* CsGdS2 in R-3m, (10-14) surface, ending in S over CsGd: r2SCAN+rVV10 surface formation energy 0.47 J m-2
* stannite Cu2ZnGeSe4 in I-42m, Cu vacancy: r2SCAN with HSE06 band edges acceptor ionization energy (−/0) 0.04 eV, E_CBM - E(−/0) 0.76 eV
* orthorhombic MoGe2, isolated P impurity: r2SCAN meta-GGA (remark: it replaces Ge; with a chemical potential of -0.14 eV for the replaced atom) impurity solution energy relative to its pure element -0.66 eV
* cubic BAs in F-43m, vacancy of As next to interstitial H: HSE06 hybrid DFT (remark: v_As–H_i(0) can rearrange into a lower defect; v_As–H_i can rearrange into a lower defect; v_As(0) can rearrange into a lower defect) binding energy for (V_As-H_i)^{0} from V_As^{0} + H_i^{0} (positive if bound) 3.91 eV
* hexagonal GeO2, H interstitial defect paired with Hf replacing Ge (H_i–Hf_Ge): HSE06 hybrid DFT binding energy for (Hf_Ge-H_i)^{+} from Hf_Ge^{0} + H_i^{+} (positive if bound) 0.26 eV
* AgCu3O2 in R-3m, Sr replacing Ag (SrAg): HSE06 hybrid DFT (remark: further charges may be stable) E(0/+) - E_VBM 1.78 eV, donor ionization energy (0/+) 0.17 eV
* KSn(C2O4)F in P21/c, (101) surface, ending in 2 O (out of 3 O) over SnC, C, O (out of 3 O) and OF, from the bulk band edges: HSE06 hybrid DFT E_vac − E_VBM 6.48 eV
* Sr2NiRh in R3m: r2SCAN+rVV10 lattice strain on going from bulk to free-standing monolayer 1.4 %, basal spacing of the crystal 8.01 Å, min. interlayer contact length 4.72 Å
* rutile SnO2 in P42/mnm, Ta replacing Sn paired with Sb replacing Sn (TaSn–SbSn): r2SCAN meta-GGA binding energy for (Sb_Sn-Ta_Sn)^{2+} from Sb_Sn^{+} + Ta_Sn^{+} (positive if bound) -0.32 eV
* V2Te2O9 in P21/c, self-trapped electron: r2SCAN meta-GGA self-trapping energy EST 0.60 eV, energy level below the conduction band minimum 1.32 eV, energy cost of the lattice distortion 0.72 eV, hopping barrier 0.25 eV
* ZrGeTe4 in Cmc21, Te vacancy (VTe), 4a position (0, 0.48, 0.47), optimal growth conditions for forming this defect: r2SCAN+rVV10 with HSE06 band edges (remark: further charges may be stable) E_form at the VBM (q = 0) 0.48 eV
* (210) ordered AlSb0.25As0.75 surface in P-43m, top layer Al, then SbAs, from the bulk band edges: r2SCAN+rVV10 electron affinity 4.09 eV
* (110) Au2ZrAl surface in Fm-3m, top layer Au2ZrAl, then Au2ZrAl: r2SCAN meta-GGA half the trace of the surface stress tensor (tensile positive) 3.7 N/m
* CaCu2O4 in I41/a, (110) surface, ending in half a plane of Ca over O, from the bulk band edges: r2SCAN meta-GGA electron affinity 4.93 eV
* Cs2LiScCl6 in R-3m, O on Cl's site, site 18h at 0.16 0.84 0.04: r2SCAN+rVV10 with HSE06 band edges ZPL of the conduction-band-to-defect transition (initial charge state 0) 3.83 eV, lattice relaxation energy for electron capture by the 0 charge state 1.44 eV, average phonon energy for electron capture in charge state 0 44 meV, Huang–Rhys factor S (lower bound, electron capture, q = 0) 32.5, classical electron capture barrier ΔEb (initial charge 0) 0.99 eV, luminescence band maximum for radiative capture of an electron by the defect with charge 0 2.39 eV
* Sr2ZnP2 in Cmc21, Tb on Sr's site, site 4a at 0 0.03 0: r2SCAN+rVV10 with HSE06 band edges (remark: 4f levels left out) E(0/+) - E_VBM 1.52 eV, donor ionization energy (0/+) 0.02 eV
* 4H-SiC in P63mc, O replacing C paired with Ge replacing Si (OC–GeSi): r2SCAN meta-GGA lowest energy found at a separation of 3.61 Å relative to the nearest-neighbor pair (charge state +2) 0.10 eV, lowest energy found at a separation of 3.62 Å relative to the nearest-neighbor pair (charge state +2) 0.11 eV
* Zn2Sc2O5 in R3m, neutral O vacancy (VO), 3a site (0, 0, 0.48), O-rich conditions: r2SCAN meta-GGA energy of formation 4.71 eV
* ordered ZnTe0.5Se0.5 in R3m, F replacing Se (FSe): r2SCAN+rVV10 with HSE06 band edges E(−/+) - E_VBM 1.13 eV, E_CBM - E(−/+) 0.41 eV
* 2H-BaNiO3 in P63/mmc, O vacancy (VO), Δμ at the growth limit of lowest defect ΔHf: r2SCAN with HSE06 band edges defect formation energy with EF halfway between the VBM and CBM 0.41 eV
* ordered Ga0.25Al0.75Sb in P-43m, Sb-on-Ga antisite defect (SbGa), Δμ at the growth limit of lowest defect ΔHf: r2SCAN+rVV10 with HSE06 band edges (remark: further charges may be stable) defect formation energy with EF halfway between the VBM and CBM 1.37 eV
* La2Ag2O5 in C2/m, neutral Ag vacancy (VAg), under silver-rich conditions: r2SCAN meta-GGA energy of formation 0.67 eV
* MgSi0.25Ge0.75N2 in Pna21, random alloy: r2SCAN meta-GGA average nearest-neighbor distance d(Si–N) 1.76 Å, average nearest-neighbor distance d(Ge–N) 1.86 Å
* tetragonal BaTiO3, Mo replacing Ba (MoBa): r2SCAN with HSE06 band edges (remark: further charges may be stable; By its imaginary polar vibration the perfect crystal would distort at 0 K, and these numbers are for the undistorted form) 300 K emission peak width (FWHM) for capture of a VBM hole by the +3 charge state 0.57 eV